Calculated properties

## SrLaInO<sub>4</sub> (I4mm)
GGA-PBE results
formation energy: -2.55 eV/atom

## ZrTaCN (P4/mmm)
PET-MAD-S 1.6 (machine-learned potential) results
formation energy: -1.15 eV/atom

## Ba<sub>2</sub>CrV<sub>2</sub>O<sub>9</sub> (P2<sub>1</sub>)
PBE+U results
formation energy: -2.68 eV/atom

## Cd3ZnF8 (Cmmm)
GGA-PBEsol results
formation energy: -2.17 eV/atom

## B2NP (P3m1)
r²SCAN results
formation energy: -0.32 eV/atom

## Pb<sub>3</sub>Zr<sub>2</sub>TiO<sub>9</sub> (Amm2)
r2SCAN+rVV10 results
formation energy: -2.70 eV/atom

## LiGeNO (Pca21)
GGA-PBEsol results
formation energy: -1.29 eV/atom

## Ga3Al2N2As3 (R3m)
MACE-MPA-0 (machine-learned potential) results
formation energy: -0.38 eV/atom